r2SCAN predicts that an In atom (neighbours O at 2.05, 2.06, 2.08 and 2.11 Å; nearest metal Zn at 3.23 Å; 2.56 Å from the defect) at an O vacancy holding two H (charge +1; as two H on metals; the missing O was bonded to 2 In and 1 Ga; nearest metals Ga at 1.7 Å, In at 2.1 Å, Zn at 3.1 Å, In at 3.3 Å and Zn at 3.3 Å) in amorphous In-Ga-Zn oxide (In:Ga:Zn = 5:1:6) (remark: a learned potential made the glass; the structure isn't a minimum in HSE06; this method's Ga and In couplings were 30 to 70% too small in two measured radicals; the isotropic part lacks core polarization; this form is never the stable one in HSE06) has an isotropic ¹¹⁵In hyperfine coupling of -58.1 MHz, a principal ¹¹⁵In hyperfine value (smallest in size) of -56.5 MHz, a principal ¹¹⁵In hyperfine value (middle in size) of -58.2 MHz and a principal ¹¹⁵In hyperfine value (largest in size) of -59.6 MHz.
r2SCAN+rVV10 gives a shorted capacitor of tetragonal (P4mm) BaTiO3 (001) between SrO-ended SrRuO3(001) electrodes (17 cation planes thick, ending in TiO2, cubic perovskite SrRuO3 strained to fit the film, abrupt single-domain model, with Hf in place of all the outermost cations at its top interface, polarized toward the top interface) (remark: not checked against measurements) a shift of the top interface's electron barrier from the stoichiometric interface's of 0.04 eV.
ωB97M-V without VV10//ωB97X-D3(BJ) predicts that gaseous VO(OMe)2 (name: dimethoxooxovanadium) (remark: not checked against measurements) has a mean static electronic polarizability of 10.9 Å³.
r2SCAN gives the bcc W(110) / 4 atomic planes of W2N (fcc metal with ordered N in half of its octahedral holes)(001) / bcc W(110) junction (listed from the bottom up, matched at 8:3:8 surface cells, strained by up to 3%, each crystal's close-packed rows turned from the last one's by 8° then 8°) (remark: an idealized interface; a layer is distorted or partly rebuilt; a lower structure may exist) an interlayer spacing (between the lower W and the W2N) of 2.12 Å, a shortest W-N distance (between the lower W and the W2N) of 2.12 Å and a shortest W-W distance (between the lower W and the W2N) of 2.54 Å.
a collision-limit estimate on PBE0-D3(BJ) gives the gas-phase reaction SiMe3(SH) → SiMe3 + SH (remark: not checked against measurements) a log10 of an upper bound on the high-pressure rate constant in s⁻¹ (200 °C) of -24.9, a log10 of an upper bound on the high-pressure rate constant in s⁻¹ (300 °C) of -17.6 and a log10 of an upper bound on the high-pressure rate constant in s⁻¹ (400 °C) of -12.4.
r2SCAN on r2SCAN+rVV10 geometries predicts that a surface Si atom (bonded to 3 Co and 3 Si, and to C of the adsorbate; level with the adsorbate-free surface's top heavy atom) beside reacted ZnEt2 (split into C2H5Zn (on Co and Si) and C2H5 (on Si)) on bare CoSi2(111), ending in a Si-Co-Si trilayer (coverage 0.91 per nm²) (remark: other products may be lower) has a Bader charge of Si (ground state) of 1.01 e and a Bader charge of Si (with the core hole, counting its charge) of -0.05 e.
LDA gives the 8-formula-unit anatase TiO2 supercell with 1 Sn substituted for Ti (stress-free, space group P-42m, the ideal anatase cell's axes a ≤ b) (remark: the same calculation in r2SCAN+rVV10 missed its lab check) a soft-mode frequency along a of 132 cm-1, a soft-mode frequency along b of 132 cm-1, a soft-mode frequency along c of 310 cm-1, a soft-mode share of the ionic permittivity along a of 0.14, a soft-mode share of the ionic permittivity along b of 0.14 and a soft-mode share of the ionic permittivity along c of 0.35.
r2SCAN+rVV10 gives the etch step COF2(g) → COF (on 1 Ge) + F (on 1 Ge) (COF2 breaking its C-F bond) on Ge(100) (clean, p(2×2), buckled dimers) (1.28 nm² cell) (remark: its k-points omit Γ, so the gap may be too wide) a highest occupied level of the slab (before the step, relative to vacuum) of -4.99 eV and a lowest unoccupied level of the slab (before the step, relative to vacuum) of -4.58 eV.
r2SCAN+rVV10 predicts that bis(cyclopentadienyl)dihydridomolybdenum adsorbed on model native oxide of Mo: a-MoO3, 4.1 OH nm⁻² (1.46 nm² cell) (remark: one patch of a glass that a learned potential made) has a change in the cell's dipole moment on adsorption (positive if its positive end points outward) of 1.60 e Å, a zero-point correction to the adsorption energy of 0.17 eV and a harmonic entropy of adsorption (250 °C, 1 bar) of -204 J/(mol K).
r2SCAN+rVV10 predicts that the reaction Si-C + HF → Si-F + H-C of one molecule with one Si-C bond in non-crystalline silicon oxycarbide containing 9 atom % C but no H (simulation cell Si42C10O64) (at one 2.05 Å bond picked for a low transition state, with the attacked Si bonded to 2 O and 2 C, and the leaving C to 4 Si at angles of 100°, 101° and 113° to the bond, in the product) (remark: the glass is a bond-switching model) has a Bader charge of the attacked Si of 3.13 e, a Bader charge of the leaving C of -2.14 e, a Bader charge of the molecule's F of -0.86 e and a Bader charge of the transferred H of 0.06 e.
r2SCAN+rVV10//rev-vdW-DF2 predicts that the transfer of one C atom from CH2C* to the Si/Ti-terminated C54-TiSi2(131) surface (axes a < b < c) to give CH2* and C* (remark: not checked against measurements; the surface itself rearranges) has a reaction energy (each species adsorbed separately) of 0.33 eV.
transition-state theory on rev-vdW-DF2//r2SCAN+rVV10 predicts that the reaction O-H* + Ru(EtCp)2 → O-Ru(EtCp)* + EtCpH (Ru(EtCp)2 = bis(ethylcyclopentadienyl)ruthenium) on hydroxylated ZrO2(-111) in the monoclinic phase, with 4.5 bridging OH/nm² (1.33 nm² cell, gas at 10 Pa) (remark: this method missed its lab check on sticking probabilities) has a Arrhenius activation energy of the reaction from the adsorbed state (250 °C) of 1.69 eV, a log10 of the rate constant of the reaction from the adsorbed state in s⁻¹ (250 °C) of -4.3, a log10 of the reverse rate constant in s⁻¹ (250 °C) of 8.9 and a log10 of the reaction probability per collision (250 °C) of -14.8.